When Pd3Tl2Se2 (space group R-3m) is calculated with r²SCAN, the optical dielectric constant (real part, 633 nm) is 1.8 and the ε2 at 633 nm is 9.7.